DFT results

compound & system & method & remark & energy of the highest occupied state of the initial slab, referenced to vacuum [eV] & slab LUMO energy vs. vacuum before the reaction step [eV] & highest occupied energy level of the slab relative to vacuum after the reaction step and removal of any gaseous product [eV] & E_LUMO − E_vac of the slab (after the step, any gaseous product desorbed) [eV] \\
\hline
Si(100)-(2×1), with one H on each dimer atom & etch step (*O)2(*SiH)SiH + H2O2(g) → (*O)(*SiH)SiH(OH) + *OOH (H2O2 breaking the Si-O back bond; O inserted in two of its back bonds), 1.18 nm² cell & r²SCAN+rVV10 & its k-points omit Γ, so the gap may be too wide & -5.26 & -3.48 & -5.63 & -3.80 \\